We ran WC on Cu2CoSnSe4 in Fmm2 and found that its net magnetization is 0.00 μB per atom.

We ran LDA on Fe2PtNi in P2/m and found that its net magnetization is 1.57 μB per atom.

When hexagonal LiVNBr in P-6m2, no. 187 (at 6 gigapascals) is calculated with PBE+D3(BJ), the net magnetization is 0.10 μB per atom.

We ran WC on Cd2Re2O7 in Fd-3m and found that its net magnetization is 0.07 μB per atom.